- α-Cu2P2O7: HSE06 calculated bandgap 4.31 eV
- KBa3CrTiRu2O12 [Cmme]: HSE06 calculated bandgap 0.90 eV
- CuAuGe (copper gold germanide) [Pmm2, #25]: r²SCAN calculated bandgap 0.00 eV
- AuGaZrO4 (gold gallium zirconium oxide) [P1, #1]: r²SCAN calculated bandgap 0.33 eV
- Sr2Ca3O5 [R-3m]: r²SCAN calculated bandgap 3.87 eV
- RbFe2S3 [Cmcm]: HSE06 calculated bandgap 2.41 eV
- Cr2MnGe (chromium manganese germanide) [Pmmn, #59]: r²SCAN calculated bandgap 0.00 eV
- chalcopyrite LiAlTe2: HSE06 calculated bandgap 3.12 eV
- Sn2VO6 (tin vanadium oxide) [P2_1/c, #14]: r2SCAN+U+rVV10 calculated bandgap 0.76 eV
- ThC (thorium carbide) [Cmcm, #63]: r²SCAN calculated bandgap 0.00 eV; vs experiment: ThC (Fm-3m): band gap 0 eV (a metal, no gap)
- (H3O)2KV3(HF)6F18 [R-3, #148]: HSE06 calculated bandgap 5.23 eV
- Li4ZrO3(O2) [C2/m], start: r²SCAN: GW (G0W0@r2SCAN) calculated bandgap 6.06 eV